compound; case; method; remark; result
N vacancy close to the SiO2/GaN interface for the two polar orientations of GaN; 3.9 Å into the GaN from interface 1, the Ga face, (0001), of GaN against SiO2, at a site bonded to 4 Ga; HSE06 hybrid DFT; "one site in one model; a metastable level; this method missed its lab check"; "vertical trap level above EV of GaN, charge state +2 → +1 1.42 eV; reorganization energy in the final charge state, q = +2 → +1 0.95 eV; vertical trap level above EV of GaN, charge state +1 → +2 -0.37 eV; reorganization energy in the final charge state, q = +1 → +2 0.84 eV; mass-weighted distortion ΔQ (+2/+1) 3.9 amu^½ Å"
an N vacancy near the interface of Si3N4 on the polar faces of GaN; 1.4 Å into the GaN from interface 1, the Ga face, (0001), of GaN against Si3N4, at a site bonded to 4 Ga; HSE06 hybrid DFT; "one site in one model; this method missed its lab check"; "vertical trap level above EV of GaN, charge state +1 → 0 3.62 eV; reorganization energy in the final charge state, q = +1 → 0 0.60 eV; vertical trap level above EV of GaN, charge state 0 → +1 2.25 eV; reorganization energy in the final charge state, q = 0 → +1 0.77 eV; mass-weighted distortion ΔQ (+1/0) 2.8 amu^½ Å"
a Ga vacancy near the interface of Al2O3 on GaN(0001); 1.6 Å into the GaN from interface 2, the N face, (000-1), of GaN against Al2O3, at a site bonded to 4 N; HSE06 hybrid DFT; "one site in one model; a metastable level; this method missed its lab check"; "vertical trap level above EV of GaN, charge state 0 → -1 1.99 eV; reorganization energy in the final charge state, q = 0 → -1 0.63 eV; vertical trap level above EV of GaN, charge state -1 → 0 0.80 eV; reorganization energy in the final charge state, q = -1 → 0 0.56 eV; mass-weighted distortion ΔQ (0/-1) 1.9 amu^½ Å"